Computed values

| Formula | System | Functional | Remark | Isotropic hyperfine interaction constant of the ¹⁷O nucleus [MHz] | ¹⁷O hyperfine tensor eigenvalue closest to zero [MHz] | ¹⁷O hyperfine coupling A_yy (intermediate-magnitude principal value) [MHz] | Largest-magnitude principal value of the ¹⁷O hyperfine tensor [MHz] |
|---|---|---|---|---|---|---|---|
| a-InGaZnO4 (low density, 5.24 g/cc) | O atom (neighbours Zn at 1.98 Å (which has 4 O), In at 2.09 Å (4 O), In at 2.10 Å (5 O); 3.52 Å from the defect) at an O vacancy holding one H (charge 0; as H on metal; the missing O was bonded to 1 In, 1 Ga and 1 Zn; nearest metals Zn at 1.9 Å, In at 2.3 Å, Ga at 3.2 Å, In at 3.7 Å and In at 3.8 Å) | r²SCAN | not checked against measurements; a learned potential made the glass; it may ionize in a larger cell; this form is never the stable one in HSE06 | -86.0 | -83.0 | -84.0 | -90.0 |